Simulation summary

[HSE06 on r2SCAN geometries] amorphous indium gallium zinc oxide with an atomic ratio of In:Ga:Zn = 2:2:1, In atom (bonded to 6 O; 3.80 Å from the defect) at interstitial H (charge -1; as H on metal; nearest metals In at 1.9 Å, In at 2.0 Å, In at 2.8 Å, In at 3.1 Å and In at 3.4 Å) (remark: such values missed their lab check, which had only other elements; a learned potential made the glass; usually not the lowest form at this charge): ¹¹⁵In quadrupolar coupling constant C_Q = -189 MHz
[r²SCAN] amorphous InGaZnO4 (cooled at 3 K/ps), In atom (with a share of the trapped electrons; neighbours O at 2.14, 2.22 and 2.39 Å; nearest metal Ga at 3.22 Å; 4.11 Å from the defect) at interstitial H (charge -1; as a hydroxyl; nearest metals Ga at 2.3 Å, Ga at 2.5 Å, In at 2.7 Å, In at 2.9 Å and Ga at 2.9 Å) (remark: such values missed their lab check, which had only other elements; a learned potential made the glass; it may ionize in a larger cell; metals trap two of the electrons, and in HSE06 such forms are almost never as stable as charge +1; includes a lasting rearrangement of the glass; the sign means little, as η is near 1): ¹¹⁵In quadrupolar coupling constant C_Q = 253 MHz, EFG tensor asymmetry = 0.90